Formula  Symmetry  Theory  Result
Ca(VO)2(PO4)2·4H2O  P1  r2SCAN+U  single-crystal elastic constant C11 200 GPa; single-crystal elastic constant C12 33.9 GPa; single-crystal elastic constant C13 49.1 GPa; single-crystal elastic constant C22 209 GPa; single-crystal elastic constant C23 40.7 GPa; single-crystal elastic constant C33 110 GPa
CaPdO3  P21/m  DFT (r2SCAN)  energy separation between the two highest valence bands 0.12 eV
Ba6As2PN  P21/c, monoclinic  r2SCAN+rVV10  principal component of the electric field gradient at the arsenic site -3.59 ×10²¹ V/m²; ηQ(As) 0.26; size of the As NMR quadrupolar coupling CQ 27.0 MHz; As NQR frequency ν_NQR (highest line) 13.7 MHz; principal component of the electric field gradient at the phosphorus site 1.92 ×10²¹ V/m²; ηQ(P) 0.31
NpTlNaF6  P-31c, trigonal  r2SCAN+U  average volume per atom 20.0 Å3/atom